Compound & Space group & experiment & Functional & Result \\
\hline
TlBiSe$_{2}$ & R$\bar{3}$m & - & r²SCAN+rVV10 & D$_{calc}$ 8.05 g/cm3; energy relative to competing phases -48 meV per atom; cohesive energy E$_{c}$ 3.08 eV per atom \\
Ba3LuSb2O9 & C2/m & - & r2SCAN & D$_{calc}$ 7.27 g/cm3; energy relative to competing phases 22 meV per atom; cohesive energy E$_{c}$ 5.44 eV per atom \\
Ti$_{2}$Ni$_{3}$Pd$_{3}$ & P6$_{3}$/mmc & - & r2SCAN & D$_{calc}$ 9.29 g/cm3; energy relative to competing phases 73 meV per atom; cohesive energy E$_{c}$ 4.94 eV per atom; DOS at E$_{F}$ 0.23 per eV per atom \\
TlIn$_{2}$Cl$_{3}$ & Cmcm & - & vdW-DF-cx & D$_{calc}$ 5.24 g/cm3 \\
KSr$_{2}$Cl$_{5}$ & I4/mcm & - & r²SCAN+rVV10 & D$_{calc}$ 3.04 g/cm3; energy relative to competing phases 46 meV per atom; cohesive energy E$_{c}$ 4.16 eV per atom \\
RbIO$_{3}$ & R3m & density = 4.56 g/cm³ & r2SCAN & D$_{calc}$ 4.62 g/cm3; energy relative to competing phases -115 meV per atom; cohesive energy E$_{c}$ 3.11 eV per atom \\
Na$_{2}$SrHgSb$_{2}$ & Pmc2$_{1}$ & - & r²SCAN+rVV10 & D$_{calc}$ 5.52 g/cm3; cohesive energy E$_{c}$ 2.47 eV per atom \\
CaTi$_{2}$Al$_{14}$Si$_{6}$ & Fd$\bar{3}$m & - & PBEsol & D$_{calc}$ 3.07 g/cm3; DOS at E$_{F}$ 0.44 per eV per atom \\
Li$_{2}$PdCu & Fm$\bar{3}$m & - & PBEsol & D$_{calc}$ 6.24 g/cm3; DOS at E$_{F}$ 0.24 per eV per atom \\
Mg2B2O & R-3m & - & r2SCAN & D$_{calc}$ 3.00 g/cm3; energy relative to competing phases 82 meV per atom; cohesive energy E$_{c}$ 4.95 eV per atom; DOS at E$_{F}$ 0.13 per eV per atom \\
KAu$_{5}$ & P6/mmm & - & r²SCAN+rVV10 & D$_{calc}$ 13.52 g/cm3; energy relative to competing phases -31 meV per atom; cohesive energy E$_{c}$ 3.54 eV per atom; DOS at E$_{F}$ 0.22 per eV per atom \\
AuI & Cmme & AuI (P42/ncm): cohesive energy = 117.4 kcal/mol (298 K); AuI (tetragonal, P42/ncm): density = 8.25 g/cm³ & r2SCAN & D$_{calc}$ 7.71 g/cm3; energy relative to competing phases -31 meV per atom; cohesive energy E$_{c}$ 2.43 eV per atom \\
C49 ZrSi$_{2}$ & - & density = 4.9 g/cm³ (300 K) & PBEsol & D$_{calc}$ 5.00 g/cm3; DOS at E$_{F}$ 0.21 per eV per atom \\
wurtz-stannite Cu$_{2}$CdSiSe$_{4}$ & - & - & r²SCAN+rVV10 & D$_{calc}$ 5.48 g/cm3; energy relative to competing phases -1 meV per atom; cohesive energy E$_{c}$ 3.61 eV per atom \\
LaReCN$_{2}$ & P4/mmm & - & r2SCAN & D$_{calc}$ 9.59 g/cm3; energy relative to competing phases 439 meV per atom; cohesive energy E$_{c}$ 6.14 eV per atom; DOS at E$_{F}$ 0.34 per eV per atom \\
Cr3Si-type Mo$_{3}$Be & - & density = 8.425 g/cm³ (X-ray density) & r2SCAN & D$_{calc}$ 8.75 g/cm3; energy relative to competing phases 126 meV per atom; DOS at E$_{F}$ 0.73 per eV per atom \\
LuPdAu2 & P4/mmm & - & r2SCAN & D$_{calc}$ 15.31 g/cm3; energy relative to competing phases 114 meV per atom; cohesive energy E$_{c}$ 4.53 eV per atom; DOS at E$_{F}$ 0.49 per eV per atom \\
YbHgPb & P6$_{3}$/mmc & - & r2SCAN & D$_{calc}$ 11.97 g/cm3; energy relative to competing phases 111 meV per atom; cohesive energy E$_{c}$ 2.17 eV per atom; DOS at E$_{F}$ 0.74 per eV per atom \\
BaPd$_{3}$HgS$_{2}$ & R$\bar{3}$m & - & PBE & D$_{calc}$ 7.18 g/cm3; energy relative to competing phases 19 meV per atom; cohesive energy E$_{c}$ 3.52 eV per atom; DOS at E$_{F}$ 0.31 per eV per atom \\
LiPdPtCu & P4/nmm & - & r2SCAN & D$_{calc}$ 11.82 g/cm3; energy relative to competing phases 101 meV per atom; cohesive energy E$_{c}$ 4.09 eV per atom; DOS at E$_{F}$ 0.55 per eV per atom \\
SrCaPb & Pnma & - & r2SCAN & D$_{calc}$ 5.19 g/cm3; energy relative to competing phases -33 meV per atom; cohesive energy E$_{c}$ 2.99 eV per atom \\
NbOI$_{2}$ & P$\bar{1}$ & - & r²SCAN+rVV10 & D$_{calc}$ 5.55 g/cm3; energy relative to competing phases -33 meV per atom; cohesive energy E$_{c}$ 4.60 eV per atom \\
Os$_{2}$HfSn & Fm$\bar{3}$m & - & PBE & D$_{calc}$ 16.50 g/cm3; energy relative to competing phases 107 meV per atom; cohesive energy E$_{c}$ 6.82 eV per atom \\
titanite-type CaTiGeO$_{5}$ & P2$_{1}$/c & - & r2SCAN & D$_{calc}$ 4.12 g/cm3; energy relative to competing phases -16 meV per atom; cohesive energy E$_{c}$ 5.97 eV per atom \\
CaAg$_{2}$Cl$_{4}$ & Cmmm & - & r²SCAN+rVV10 & D$_{calc}$ 3.96 g/cm3; energy relative to competing phases 29 meV per atom; cohesive energy E$_{c}$ 3.53 eV per atom \\
Li$_{3}$Pt$_{2}$Sb$_{2}$ & P$\bar{4}$m2 & - & r2SCAN & D$_{calc}$ 9.00 g/cm3; cohesive energy E$_{c}$ 3.74 eV per atom; DOS at E$_{F}$ 0.40 per eV per atom \\
Ti$_{3}$O & R$\bar{3}$ & - & r2SCAN & D$_{calc}$ 4.87 g/cm3; energy relative to competing phases -23 meV per atom; DOS at E$_{F}$ 0.36 per eV per atom \\
BaSi$_{6}$ & Cmcm & - & r²SCAN+rVV10 & D$_{calc}$ 3.65 g/cm3; energy relative to competing phases 80 meV per atom; cohesive energy E$_{c}$ 4.57 eV per atom; DOS at E$_{F}$ 0.33 per eV per atom \\
VGaAl2 & P42/mmc & - & r2SCAN & D$_{calc}$ 5.08 g/cm3; cohesive energy E$_{c}$ 3.97 eV per atom; DOS at E$_{F}$ 0.176 per eV per atom \\
LiBH$_{4}$ & P3m1 & LiBH4 (orthorhombic, Pnma): density = 0.66 g/cm³ & PBE & D$_{calc}$ 0.46 g/cm3; energy relative to competing phases 46 meV per atom; cohesive energy E$_{c}$ 3.11 eV per atom \\
AcPdSn & Imm2 & - & r2SCAN & D$_{calc}$ 9.32 g/cm3; energy relative to competing phases -30 meV per atom; cohesive energy E$_{c}$ 4.55 eV per atom; DOS at E$_{F}$ 0.41 per eV per atom \\
2H-WS$_{2}$ & - & density = 7.725 g/cm³ (single crystal, X-ray density, X-ray diffraction), cohesive energy = 5.71 eV per atom (heats of formation) & r²SCAN+rVV10 & D$_{calc}$ 7.58 g/cm3; energy relative to competing phases -916 meV per atom; cohesive energy E$_{c}$ 5.77 eV per atom \\